the study of adsorption in HSE06 (starting from r2SCAN's structures) gives Zr$_2$TiN(103) surface [Immm, no. 71] a CO adsorption energy (HSE06) of -4.061 eV.

the study of adsorption in HSE06 (starting from r2SCAN's structures) gives the (001) surface plane of VO(PO$_4$) [P4/nmm, no. 129] a CO adsorption energy (HSE06) of -0.17 eV.

the study of adsorption in HSE06 (starting from r2SCAN+rVV10's structures) gives YBiTe$_3$(11$\bar{2}$0) surface [R3m, no. 160] a CO adsorption energy (HSE06) of -0.54 eV.

the study of adsorption in HSE06 (starting from r2SCAN's structures) gives the (100) surface of Ti3GeO8 [Cmmm] (slab: large) a CO adsorption energy (HSE06) of -0.42 eV.

the study of adsorption in HSE06 (starting from r2SCAN+rVV10's structures) predicts that SnSbTe$_3$(001) surface [P2$_1$/m, no. 11] has a CO adsorption energy (HSE06) of 0.01 eV.

the study of adsorption in HSE06 (starting from r2SCAN's structures) gives NaSnF$_5$(100) surface [C2/c, no. 15] a CO adsorption energy (HSE06) of -0.173 eV.

the study of adsorption in HSE06 (starting from r2SCAN's structures) gives Y$_3$Rh$_2$Cd$_3$(10$\bar{1}$0) surface [P$\bar{6}$2m, no. 189] a CO adsorption energy (HSE06) of -1.538 eV.

the study of adsorption in HSE06 (starting from r2SCAN's structures) gives PbUO$_4$(100) surface [Pbcm, no. 57] a CO adsorption energy (HSE06) of -0.07 eV.

the study of adsorption in HSE06 (starting from r2SCAN's structures) gives chalcopyrite BeGeP$_2$(110) surface a CO adsorption energy (HSE06) of -0.63 eV.

the study of adsorption in HSE06 (starting from r2SCAN+rVV10's structures) predicts that K$_2$GeBr$_4$Cl$_2$(101) surface [I4/mmm, no. 139] has a CO adsorption energy (HSE06) of -0.12 eV.

the study of adsorption in HSE06 (starting from r2SCAN's structures) predicts that Y$_6$Pd$_2$C(011) surface [P2$_1$/c, no. 14] has a CO adsorption energy (HSE06) of -2.59 eV.

the study of adsorption in HSE06 (starting from r2SCAN's structures) predicts that the (0001) surface of Ti3ZnB4 [P-6m2] has a CO adsorption energy (HSE06) of -3.372 eV.

the study of adsorption in HSE06 (starting from r2SCAN's structures) gives La$_2$SnO(001) surface [P4/nmm, no. 129] a CO adsorption energy (HSE06) of -0.41 eV.

the study of adsorption in HSE06 (starting from r2SCAN's structures) gives chalcopyrite CuAlTe$_2$(100) surface (slab: large) a CO adsorption energy (HSE06) of -0.51 eV.

the study of adsorption in HSE06 (starting from r2SCAN+rVV10's structures) gives Ba$_4$SbAsO(110) surface [I4mm, no. 107] a CO adsorption energy (HSE06) of -1.03 eV.

the study of adsorption in HSE06 (starting from r2SCAN's structures) predicts that DyRhBi(11$\bar{2}$1) surface [P$\bar{6}$2m, no. 189] (remark: on one of two sides that nearly tie) has a CO adsorption energy (HSE06) of -1.865 eV and an atomic hydrogen adsorption energy minus CO adsorption energy with the HSE06 hybrid functional of 1.23 eV.